Calculated properties

binary-encounter-Bethe (BEB) theory on Hartree-Fock orbitals with an ωB97M-V threshold predicts that gaseous Zr(NH2)4 (name: tetraamidozirconium) (remark: not checked against measurements; Hartree-Fock's electronic state may differ from DFT's) has an electron-impact ionization rate constant (Maxwellian EEDF, T<sub>e</sub> = 2 eV) of 5.8e-16 m³/s, an electron-impact ionization rate constant (Maxwellian EEDF, T<sub>e</sub> = 3 eV) of 4e-15 m³/s, an electron-impact ionization rate constant (Maxwellian EEDF, T<sub>e</sub> = 5 eV) of 2.3e-14 m³/s and an electron-impact ionization rate constant (Maxwellian EEDF, T<sub>e</sub> = 10 eV) of 1.1e-13 m³/s.